First-principles data

According to ωB97M-V//ωB97X-D3(BJ), the gas-phase dissociative electron attachment e⁻ + PtCl2(PMe3) → PtCl(PMe3)⁻ + Cl (remark: not checked against measurements) has an Eth (thermochemical, 0 K) of 1.22 eV. According to HSE06 on r2SCAN geometries, a Zn atom (bonded to 4 O; to 5 O without the defect; 2.50 Å from the defect) at an O vacancy holding one H (charge -1; as H on metal; the missing O was bonded to 1 Ga and 3 Zn; nearest metals Ga at 1.8 Å, Zn at 1.9 Å, Zn at 2.5 Å, Zn at 2.9 Å and Zn at 3.3 Å) in amorphous multicomponent oxide with In, Ga and Zn cations in a mole ratio of 2:1:3 (remark: such values missed their lab check; a learned potential made the glass; it may ionize in a larger cell; metals trap two of the electrons, and in HSE06 such forms are almost never as stable as charge +1) has a nuclear quadrupole coupling constant C_Q of ⁶⁷Zn of -17.4 MHz. At the DD-PBE0 on HSE06 geometries level, Li on Ga's site next to P on N's site in wurtzite GaN [P63mc] (charge +1, spin 1/2, about C1 symmetry, nucleus: Ga with 3 N at 1.92 to 1.95 Å and 1 P at 2.33 Å, 2.33 Å from the atom with the most spin, mean of 2 alike) (remark: this charge is never the stable one) shows an e²qQ/h for ⁶⁹Ga of 24.6 MHz and a spin-up minus spin-down electron count in the atom's Voronoi cell of 0.030 electrons. At the HISS + one-dimensional multiphonon theory with HSE06 coupling level, a Si-on-Hf antisite defect in tetragonal hafnium orthosilicate [I41/amd, tetragonal] (net spin moment: 1 μB for charge +1, 0 μB for charge 0) (remark: the same atoms are lower as another defect; such values missed their lab check badly, and real capture can be far faster) shows a σp (direct multiphonon, 300 K, q = 0) of 3.6e-15 cm².